Calculations on a Zn atom (bonded to 4 O; 3.54 Å from the defect) at interstitial H (charge -1; as a hydroxyl; nearest metals Zn at 2.4 Å, In at 2.6 Å, In at 2.6 Å, In at 2.9 Å and Zn at 3.2 Å) in InGaZnO₄ (amorphous, low density, 4.75 g/cm³) with HSE06 on r2SCAN geometries (remark: such values missed their lab check; a learned potential made the glass; it may ionize in a larger cell; metals trap two of the electrons, and in HSE06 such forms are almost never as stable as charge +1) yield a QCC C_Q for Zn-67 of -22.2 MHz.